Simulation summary

α-cristobalite SiO2(101) with 4.9 Q³ silanols/nm², Cl atom (in Cl3GaHHfO2; bonded to Hf; one of 3 alike) of the adsorbed product of the step Ga-O-H* + HfCl4 → Ga-O-HfCl3* + HCl (earlier: GaMe3 binds at O-H and loses Me as CH4, then H2O replaces the grafted group's Me with OH, releasing CH4 (twice)), surface concentration Γ = 0.61 nm⁻²
functional: r2SCAN ΔSCF on r2SCAN+rVV10 geometries
remark: not checked against measurements; the product may have lower forms
Cl 2p3/2 XPS chemical shift referenced to the Cl atom bonded to Hf in the free HfCl4 molecule: -1.78 eV
Cl 2p3/2 XPS shift due to initial-state effects, relative to Hf-bound Cl in HfCl4 vapor: -1.08 eV
final-state contribution to the Cl 2p3/2 core-level shift relative to Cl bonded to Hf in gas-phase HfCl4: -0.70 eV

amorphous Al2O3 bearing 7.2 fluorine atoms per square nanometer, Cl atom (bonded to B, and to Al of the surface; Cl-B 2.08 Å, Cl-surface Al 2.25 Å) of intact adsorbed BCl3, surface concentration Γ = 0.90 nm⁻²
functional: r2SCAN ΔSCF on r2SCAN+rVV10 geometries
remark: not checked against measurements; one small patch, and a learned potential made the glass; the surface is metastable, as it has a lower form; partly dissociated, with a bond stretched by over 18%; at best metastable, as a reacted form is lower; a bond of the surface opens
Cl 2p3/2 XPS chemical shift referenced to the Cl atom bonded to B in the free BCl3 molecule: -0.69 eV
Cl 2p3/2 XPS shift due to initial-state effects, relative to B-bound Cl in BCl3 vapor: 0.48 eV
final-state contribution to the Cl 2p3/2 core-level shift relative to Cl bonded to B in gas-phase BCl3: -1.17 eV

bare Ru(0001) slab, Cl atom (bonded to Mo, and to 2 Ru of the surface; one of 2 alike) of intact adsorbed MoO2Cl2, surface concentration Γ = 0.99 nm⁻²
functional: RPBE ΔSCF on r2SCAN+rVV10 geometries
remark: not checked against measurements; partly dissociated, with a bond stretched by over 18%; at best metastable, as a reacted form is lower
Cl 2p3/2 BE shift (after adding the work function of the surface without adsorbates, reference: Cl attached to Mo in MoO2Cl2 vapor): -2.78 eV